DFT results

crystal	case	functional	remark	result
bare W(110) surface	reaction Mo(CO)6 → Mo(CO)5* + CO* at a full inhibitor layer of 1,3-dimethylimidazol-2-ylidene (bound by IMe → C5H7N2* + ½ H2; 3.4 per nm²), 1.48 nm² cell, gas at 10 Pa	transition-state theory on rev-vdW-DF2//r2SCAN+rVV10	not checked against measurements; from a constrained structure, not a true saddle; other bonds change too; the top may be a constrained point on the way into the layer; with estimated vibrations	log10 of net reaction events per site per second at 150 °C, disregarding competing reactions 2.8; log10 of net reaction events per site per second at 250 °C, disregarding competing reactions 2.1; log10 of net reaction events per site per second at 350 °C, disregarding competing reactions 1.7
diamond cubic silicon	C at an interstitial site complexed with Au at a substitutional site, charge 0, spin 3/2, about Cs symmetry	DD-PBE0 on HSE06 geometries	a state with opposed spins is lower; the ground state is unsure	combined contribution of all gold atoms to the net spin magnetisation 0.28 electrons; combined contribution of all carbon atoms to the net spin magnetisation 0.53 electrons; combined contribution of all silicon atoms to the net spin magnetisation 2.19 electrons
adlayer of cod on Si-terminated IrSi(011) (axes b < a < c)	1.57 nm² cell, cod: 1,5-cyclooctadiene	optB88-vdW//rev-vdW-DF2	not checked against measurements; at best metastable in rev-vdW-DF2; a forced packing, past saturation	average adsorption energy per adsorbate at a coverage of 5.1 nm⁻² (negative if bound) 1.61 eV
R3m-phase InGaZnO$_4$ doped on the O site at F/(F + O) = 2.78 at.% (1.4×10²¹ F atoms/cm³)	crystal with Ga and Zn in separate layers, periodic array of neutral dopants, site beside 1 Ga and 3 Zn, at the undoped r2SCAN lattice, site symmetry m, no spin-orbit coupling	TASK on r2SCAN geometries	not checked against measurements; another form is close in energy, and other methods may prefer it	zone-folding-corrected Fermi velocity ratio v$_F$(doped)/v$_F$(undoped band) 1; fraction of spectral weight remaining in the unfolded band at the Fermi surface (FS) 98 %; F contribution to the band at the Fermi level 0.5 %; wavefunction weight of the undoped band on the replaced atom at k$_F$ 1.1 %
the Σ17 (223)[1-10] symmetric tilt grain boundary in CsCl-type NiAl	-	DFT (r2SCAN)	-	shortest aluminum-aluminum distance 2.65 Å; d$_{min}$(Al-Ni) 2.27 Å; shortest nickel-nickel distance 2.37 Å
SiO$_2$ (amorphous, ordinary density, from bond switching)	one He atom, at one cell's bottleneck, in a ring of 9 Si and 9 O atoms, centred 2.1 Å from the nearest atom of the undisturbed glass, closest contact He to O 2.32 Å	r2SCAN+rVV10	this method missed its lab check on average over such films; the glass is a bond-switching model	activation energy for permeation, from the gas phase to the top of the easiest path through the glass 0.26 eV; overall diffusion barrier along the optimal minimum-energy path (MEP) through the glass, referenced to the lowest-energy site 0.31 eV; ΔZPE (permeation barrier) 0.04 eV
cubic gallium phosphide	Na hopping between interstitial positions, path: the lowest for long-range travel, charge +1	DFT (r2SCAN)	not checked against measurements	E$_m$ 1.13 eV
gas-phase ion-pair formation e⁻ + B(CH2SiMe3)Cl2 → B(CH2SiMe3)Cl⁺ + Cl⁻ + e⁻	-	ωB97M-V//ωB97X-D3(BJ)	not checked against measurements	reaction threshold energy from thermochemistry at 0 K 7.64 eV
an O vacancy with added 2 H near the interface of amorphous SiO2 on amorphous InGaZnO4 (model 2)	1.8 Å into the amorphous SiO2 from interface 2	hybrid DFT (HSE06)	one site in one model; one charge is only metastable; this method missed its lab check	ε(+2/+1) − E$_{VBM}$, a-InGaZnO$_4$ 4.36 eV; ε(+2/0) − E$_{VBM}$, a-InGaZnO$_4$ 2.96 eV
2-cation-layer brookite TiO$_2$(010) slab in vacuum	indexed on a 9.2 × 5.4 × 5.1 Å cell, bare	one-shot HSE06 on r2SCAN+rVV10 orbitals and geometries	not checked against measurements; the film left that phase as it relaxed, and what it became depends on the search; one-shot gaps come out too wide in this compound; the k-mesh can miss a band edge	EA (average of both surfaces) 3.82 eV; calculated E$_g$ (counting any surface states) 5.47 eV
Co(0001) under 1.5% of biaxial compression	-	RPBE	-	E$_{vac}$ − E$_F$ 4.82 eV
EtSH adsorbed on amorphous Si3N4 with 4.3 NH2 and 4.3 NH per nm²	coverage 0.86 per nm², intact	RPBE-D3//r2SCAN+rVV10	not checked against measurements; one small patch, and a learned potential made the glass; the surface is metastable, as it has a lower form	adsorbate binding energy E$_b$ (more negative = stronger binding) -0.68 eV